{"compound": "Mg3MnO8B2", "space_group": "No. 12", "method": "r2SCAN+U", "⟨μ_spin(Mn)⟩ including induced moments [Bohr magnetons]": 3}
{"compound": "GdCsTe2", "space_group": "No. 166", "method": "r2SCAN+rVV10", "⟨μ_spin(Gd)⟩ including induced moments [Bohr magnetons]": 7}
{"compound": "cubic NiGdSb", "method": "r2SCAN", "⟨μ_spin(Gd)⟩ including induced moments [Bohr magnetons]": 7}
{"compound": "A15 AuTa3", "method": "r2SCAN", "⟨μ_spin(Ta)⟩ including induced moments [Bohr magnetons]": 0.14}
{"compound": "CrNbO4 (chromium niobate)", "space_group": "No. 60", "method": "r2SCAN", "⟨μ_spin(Cr)⟩ including induced moments [Bohr magnetons]": 2.94}
{"compound": "AgNi4La", "space_group": "No. 216", "method": "r2SCAN", "⟨μ_spin(Ni)⟩ including induced moments [Bohr magnetons]": 0.37}
{"compound": "IrTiBaO6", "space_group": "No. 149", "method": "r2SCAN", "⟨μ_spin(Ir)⟩ including induced moments [Bohr magnetons]": 2.88}
{"compound": "K2NaMnF6", "space_group": "I4/mmm", "method": "r2SCAN+U", "⟨μ_spin(Mn)⟩ including induced moments [Bohr magnetons]": 4}
{"compound": "Pr2NiO4", "space_group": "Cmce", "method": "r2SCAN", "⟨μ_spin(Ni)⟩ including induced moments [Bohr magnetons]": 1.82}
{"compound": "VScLa2O6", "space_group": "No. 14", "method": "r2SCAN+U", "⟨μ_spin(V)⟩ including induced moments [Bohr magnetons]": 2}
{"compound": "CrCaO3", "space_group": "No. 15", "method": "r2SCAN", "⟨μ_spin(Cr)⟩ including induced moments [Bohr magnetons]": 1.89}
{"compound": "double perovskite In2MnNiO6", "method": "r2SCAN+U", "⟨μ_spin(Ni)⟩ including induced moments [Bohr magnetons]": 2, "⟨μ_spin(Mn)⟩ including induced moments [Bohr magnetons]": 3}
{"compound": "C6H20CuN4O6", "space_group": "P-1", "method": "r2SCAN+rVV10", "⟨μ_spin(Cu)⟩ including induced moments [Bohr magnetons]": 1}
{"compound": "GaFe2AgTe4", "space_group": "No. 121", "method": "r2SCAN", "⟨μ_spin(Fe)⟩ including induced moments [Bohr magnetons]": 3.67}
{"compound": "Li4YOsO6", "space_group": "C2", "method": "r2SCAN", "⟨μ_spin(Os)⟩ including induced moments [Bohr magnetons]": 3}
{"compound": "Al12Fe", "space_group": "No. 204", "method": "r2SCAN", "⟨μ_spin(Fe)⟩ including induced moments [Bohr magnetons]": 0.93}
{"compound": "PtCoVNb", "space_group": "No. 47", "method": "r2SCAN", "⟨μ_spin(V)⟩ including induced moments [Bohr magnetons]": 1.02, "⟨μ_spin(Co)⟩ including induced moments [Bohr magnetons]": 0.98}
{"compound": "SrYOsO6", "space_group": "P-31c", "method": "r2SCAN", "⟨μ_spin(Os)⟩ including induced moments [Bohr magnetons]": 0.99}
{"compound": "WFeCo2", "space_group": "P4/mmm", "method": "r2SCAN", "⟨μ_spin(Fe)⟩ including induced moments [Bohr magnetons]": 1.95}
{"compound": "Ni6PdO8", "space_group": "Fm-3m", "method": "r2SCAN", "⟨μ_spin(Ni)⟩ including induced moments [Bohr magnetons]": 1.85}
{"compound": "Ba2CuAs2O8", "space_group": "No. 2", "method": "r2SCAN+U", "⟨μ_spin(Cu)⟩ including induced moments [Bohr magnetons]": 1}
{"compound": "GaNiAg2F7", "space_group": "No. 74", "method": "r2SCAN+U", "⟨μ_spin(Ni)⟩ including induced moments [Bohr magnetons]": 2}
{"compound": "Ga3CoY4", "space_group": "No. 25", "method": "r2SCAN", "⟨μ_spin(Co)⟩ including induced moments [Bohr magnetons]": 1.04}
{"compound": "TaFe3Sr3Si2O14", "space_group": "No. 150", "method": "r2SCAN+U", "⟨μ_spin(Fe)⟩ including induced moments [Bohr magnetons]": 5}